Calculated properties

PuPt(001) (Cmcm), 12.7 Å slab by PBEsol → work function 3.41 eV
Sc3TeSe(010) (P2_1/m), 5.8 Å slab by LDA (remark: doubtful: the cell's symmetry or starting geometry may have kept it from a lower structure) → work function 3.00 eV
ZrSHBr, neutral S-on-Br antisite in a sheet, 48-atom cell by r2SCAN (remark: doubtful) → work function 6.97 eV
Ti5Ir6Zn(001) (Immm), 18.5 Å slab by HSE06 → work function 4.67 eV
LuBiO2(11-20) (R-3m), 6.8 Å slab by vdW-DF-cx (remark: doubtful) → work function 2.79 eV
Sr2Ag2In(100) (C2/c), 10.3 Å slab by HSE06 → work function 2.50 eV
Hf3Zr3AuSb2(10-10) (P-62m), 20.0 Å slab by HSE06 → work function 4.07 eV
HfTa3C2As2 (P3m1), (11-20) surface, 5.0 Å film by r2SCAN → work function 4.23 eV
Mg2Ir3Sb, (10-10) film, about 8 Å thick (on the ordered crystal's own axes), with Zn for the outermost Mg by BEEF-vdW → work function 5.05 eV
VMo2C2(11-20) (R-3m), 7.4 Å slab by r2SCAN+SOC → work function 4.06 eV
Ba3LaO4(010) (C2/m), 3.8 Å slab by PBEsol → work function 2.19 eV
LaCoGe3(100) (I4mm), 8.6 Å slab by HSE03 → work function 4.07 eV
Ni2Cu13(010) (P-1), 10.7 Å slab by r2SCAN → work function 4.57 eV
Ti2IrSi2(010) (C2/m), 7.7 Å slab by r2SCAN+SOC → work function 4.57 eV
Zr4N5(001) (C2/m), 13.6 Å slab by r2SCAN → work function 3.35 eV
YV2Al4(101) (I4/mmm), 8.2 Å slab by SOGGA → work function 4.53 eV
Ta5W4Ru, (110) film, approx. thickness 9 Å, Cu instead of the outermost Ru by PBEsol → work function 4.82 eV
HfZr2Ga2(100) (P4/mbm), 10.8 Å slab by r2SCAN → work function 3.75 eV
Au3InGaSb(100) (P2_1/m), 7.7 Å slab by PBEsol → work function 4.42 eV
Nb8V2Mo, (100) film, about 8 Å thick (on the ordered crystal's own axes), with W for the outermost V by PBEsol → work function 4.23 eV
ordered Hf0.25Zr0.25Ti0.5Se2, Br-for-Se substitution (Br(Se)) (next to 2 Ti and 1 Zr) in a sheet, 1 out of 32 by HSE06 (remark: doubtful: a missing or small moment may come from starting with too little spin, or none) → work function 5.06 eV
TiMnIrZn(110) (F-43m), 8.5 Å slab by LDA → work function 4.76 eV
RhCo(110) (P4/mmm), 9.2 Å slab by PBEsol+SOC → work function 4.90 eV
Mn2SSe2 (R-3m), sheet, 1 layer by HSEsol (remark: doubtful: this k-mesh is coarse for a metal) → work function 5.90 eV